formula & system & method & remark & harmonic wavenumber (intensity-weighted mean) [cm-1] & harmonic wavenumber with D in place of H [cm-1] \\
\hline
α-cristobalite SiO2(101) with 4.9 single silanols per nm² & band of the Si-O stretch of OH bonded to Si (mixed with the motion of the slab's own bonds; 3 modes per cell) at the reacting site after the step Y-O-H* + HfCl4 → Y-O-HfCl3* + HCl (earlier: YCp3 binds at O-H and loses Cp as CpH, then H2O replaces the grafted group's Cp with OH, releasing CpH (twice)), 1.6 nm² cell & r²SCAN+rVV10 & such values missed their lab check in r2SCAN+rVV10; one OH had gained or lost an atom beforehand, which the equation doesn't show; the product may have lower forms & 913 & 913 \\